First-principles data

## monoclinic HfO₂, Sn–W defect pair (Sn_Hf–W_Hf), charge +1, spin 1/2, about C1 symmetry, nucleus: W with 7 O at 1.93 to 2.21 Å, part of the defect and with the most spin
hybrid DFT (HSE06) results
remark: transition-metal guests' couplings missed their lab check; the orbital term is left out, and may be large; the isotropic part lacks core polarization; in a test radical the isotropic part was over 25% off the all-electron value
dipolar hyperfine constant T(¹⁸³W) (A∥ = A_iso + 2T): 37.6 MHz